Calculated properties

Pd impurity at the Σ7 (21-30)[0001] symmetric tilt grain boundary in hexagonal close-packed Ru, most stable site, one solute atom per 0.61 nm² by DFT-r2SCAN => minimum Pd-Ru distance from the solute 2.67 angstrom, Q_Bader(Pd solute) -0.21 e, V_Voronoi of the Pd solute 17.1 Å³